Task: estimate the r2SCAN result for a neutral Zn vacancy (site 3 of 4) in MgCdZn4O6 (Cm) (36-atom cell).
Answer: net magnetic moment of the simulation cell (spin only) 1.994 μ_B and maximum atom-resolved spin moment 0.330 μ_B

Task: estimate the PBE result for a zirconium atom occupying an yttrium lattice site in orthorhombic AlO3Y (Imma) (1 in every 8 substituted).
Answer: net magnetic moment of the simulation cell (spin only) 0.999 μ_B and maximum atom-resolved spin moment 0.543 μ_B

Q: What does r2SCAN give for neutral magnesium on the silicon site in chalcopyrite As2MgSi (I-42d) (32-atom host supercell) (remark: doubtful: the moment doesn't fit the electron count, so bands are partly filled on this k-mesh)?
A: The net magnetic moment of the simulation cell (spin only) is 1.849 μ_B and the maximum atom-resolved spin moment is 0.130 μ_B.

Task: estimate the HSE06 result for a bismuth atom occupying a selenium lattice site (site 4 of 5) in a sheet of SSe5Sn3 (1 in every 15 substituted) (remark: doubtful).
Answer: net magnetic moment of the simulation cell (spin only) 1 μ_B

Task: estimate the HSEsol result for a neutral vacancy on the tellurium sublattice (4-fold site) in tetragonal InTe5Tl (I-4) (28-atom host supercell) (remark: doubtful).
Answer: net magnetic moment of the simulation cell (spin only) 0.000 μ_B

Task: estimate the PBE+rVV10L result for a cadmium atom occupying an aluminum lattice site (site 1 of 2) in rhombohedral ordered In0.5Ga0.5AlO3 (R3) (1 in every 8 substituted).
Answer: net magnetic moment of the simulation cell (spin only) 0.999 μ_B and maximum atom-resolved spin moment 0.117 μ_B

Q: What does PBEsol give for a neutral vacancy on the gallium sublattice in GaP (32-atom host supercell) (remark: doubtful: the moment doesn't fit the electron count, so bands are partly filled on this k-mesh)?
A: The net magnetic moment of the simulation cell (spin only) is 1.889 μ_B and the maximum atom-resolved spin moment is 0.150 μ_B.

Q: What does PBEsol give for neutral interstitial fluorine in trigonal F6K2Ti (P-3m1) (27-atom host supercell)?
A: The net magnetic moment of the simulation cell (spin only) is 1 μ_B and the maximum atom-resolved spin moment is 0.351 μ_B.

Q: What does PBE give for a neutral vacancy on the indium sublattice (site 1 of 2) in orthorhombic In2N3Sc (Cmc21) (24-atom host supercell)?
A: The net magnetic moment of the simulation cell (spin only) is 3 μ_B and the maximum atom-resolved spin moment is 0.618 μ_B.

Q: What does PBE give for a neutral Na-on-Nb antisite (site 2 of 2) in NaLiNb2O6 (R3) (40-atom cell)?
A: The net magnetic moment of the simulation cell (spin only) is 4 μ_B and the maximum atom-resolved spin moment is 0.781 μ_B.

Q: What does PBE give for a potassium atom occupying a barium lattice site in rhombohedral ordered Ba0.5Sr0.5F2 (R-3m) (1 in every 4 substituted) (remark: doubtful)?
A: The net magnetic moment of the simulation cell (spin only) is 1 μ_B.

Task: estimate the PBEsol result for a hafnium atom occupying a titanium lattice site (site 1 of 2) in rhombohedral MnNiO6Ti2 (R3) (1 in every 8 substituted) (remark: not the ground state; doubtful: the moment doesn't fit the electron count, so bands are partly filled on this k-mesh).
Answer: net magnetic moment of the simulation cell (spin only) 27.9 μ_B and maximum atom-resolved spin moment 4.268 μ_B

Q: What does PBE+D3(BJ) give for a bromine atom occupying a selenium lattice site in 2H-Se2W (doped with 6.25% bromine and biaxially strained by +1% in the (0001) plane) (remark: doubtful)?
A: The net magnetic moment of the simulation cell (spin only) is 0.102 μ_B and the maximum atom-resolved spin moment is 0.024 μ_B.

Task: estimate the PBEsol result for a neutral Si vacancy (site 2 of 3) in Zn4Si3GeN8 (P1) (32-atom cell) (remark: doubtful: the moment doesn't fit the electron count, so bands are partly filled on this k-mesh).
Answer: net magnetic moment of the simulation cell (spin only) 2.803 μ_B and maximum atom-resolved spin moment 0.478 μ_B

Q: What does mBJ give for a manganese atom occupying a ruthenium lattice site in orthorhombic AsRuSb (Pmn21) (-1% biaxial strain in the (010) plane (indexed on the ordered cell), 25% Mn doping) (remark: doubtful: the moment doesn't fit the electron count, so bands are partly filled on this k-mesh)?
A: The net magnetic moment of the simulation cell (spin only) is 2.833 μ_B and the maximum atom-resolved spin moment is 2.697 μ_B.

Task: estimate the PBEsol result for neutral interstitial carbon in 15R-CSi (40-atom host supercell) (remark: doubtful: the moment doesn't fit the electron count, so bands are partly filled on this k-mesh).
Answer: net magnetic moment of the simulation cell (spin only) 0.928 μ_B and maximum atom-resolved spin moment 0.139 μ_B

Task: estimate the r2SCAN+rVV10 result for a lead atom occupying an aluminum lattice site in orthorhombic AlBN2 (Pmc21) (1 in every 8 substituted).
Answer: net magnetic moment of the simulation cell (spin only) 1 μ_B and maximum atom-resolved spin moment 0.193 μ_B

Task: estimate the LDA result for a hydrogen atom occupying an oxygen lattice site in alpha-quartz O2Si (1 in every 18 substituted).
Answer: net magnetic moment of the simulation cell (spin only) 1 μ_B and maximum atom-resolved spin moment 0.258 μ_B

Q: What does PBEsol give for a cesium atom occupying a calcium lattice site in rorisite (CaClF) (1 in every 8 substituted)?
A: The net magnetic moment of the simulation cell (spin only) is 0.999 μ_B and the maximum atom-resolved spin moment is 0.186 μ_B.

Q: What does PBEsol give for a neutral vacancy on the magnesium sublattice in tetragonal ordered Mg0.5Zn0.5O (P-4m2) (32-atom host supercell)?
A: The net magnetic moment of the simulation cell (spin only) is 2 μ_B and the maximum atom-resolved spin moment is 0.257 μ_B.

Task: estimate the r2SCAN result for a phosphorus atom occupying a sulfur lattice site (site 2 of 5) in rhombohedral ordered Mg0.2Zn0.8S (R3m) (6.67% P doping).
Answer: net magnetic moment of the simulation cell (spin only) 1 μ_B and maximum atom-resolved spin moment 0.324 μ_B

Q: What does SCAN give for a sulfur atom occupying a phosphorus lattice site (site 1 of 3) in monoclinic ordered AlP0.5As0.5 (Pm) (16.7% S doping) (remark: doubtful)?
A: The net magnetic moment of the simulation cell (spin only) is 0.407 μ_B and the maximum atom-resolved spin moment is 0.017 μ_B.

Q: What does PBEsol give for a gallium atom occupying a titanium lattice site in cubic O2Ti (Fd-3m) (1 in every 8 substituted)?
A: The net magnetic moment of the simulation cell (spin only) is 0.949 μ_B and the maximum atom-resolved spin moment is 0.063 μ_B.

Q: What does PBE give for a bismuth atom occupying a germanium lattice site in monoclinic GeO6Si2 (C2) (1 in every 4 substituted)?
A: The net magnetic moment of the simulation cell (spin only) is 1 μ_B and the maximum atom-resolved spin moment is 0.156 μ_B.